Simulation summary

At the r²SCAN level, a Ga atom (bonded to 5 O; 3.61 Å from the defect) at interstitial H (charge -1; as H on metal; nearest metals Ga at 1.6 Å, Ga at 2.1 Å, Zn at 2.9 Å, Ga at 3.2 Å and Ga at 3.2 Å) in amorphous In-Ga-Zn oxide (In:Ga:Zn = 2:1:2) (remark: such values missed their lab check; a learned potential made the glass; usually not the lowest form at this charge; the sign means little, as η is near 1) shows a ⁷¹Ga quadrupole coupling C_Q (eQV_zz/h) of -12.0 MHz and a ηQ of 0.92.
At the r2SCAN ΔSCF on r2SCAN+rVV10 geometries level, a Si atom (bonded to C and 3 Cl, and to N of the surface) of intact adsorbed Si(nPr)Cl3 on clean TiN(100) surface (coverage 0.86 per nm²) (remark: its lab check passed, but had no case like this; at best metastable, as a reacted form is lower; a bond of the surface opens) shows a Si 2p3/2 core-level binding energy relative to EF (calibrated against one experimental peak) of 102.51 eV.
According to HSE06, a vacancy of N next to a vacancy of Si in beta-Si3N4 in P63/m (charge +1, spin 1, on the N site with 3 Si at a mean 1.73 Å, about C1 symmetry, nucleus: Si with 4 N at 1.70 to 1.75 Å, 1.7 Å from the atom with the most spin) has a Voronoi atomic spin population ρ of 0.000 electrons, a local s-channel spin population (PAW-sphere projection) of -0.003 electrons, a p-projected spin magnetization within the atom's PAW sphere of -0.007 electrons and a d-orbital spin population in the atom's PAW sphere of 0.008 electrons.
According to PBEsol + defect scattering theory, the point defect Co_Si in RuSi (ruthenium monosilicide) in Pm-3m, no. 221 (remark: not checked against measurements; may not be converged with the cell's size; the functionals differ widely) has a Δρ0/c in the dilute limit of 18.4 μΩ cm per at.%.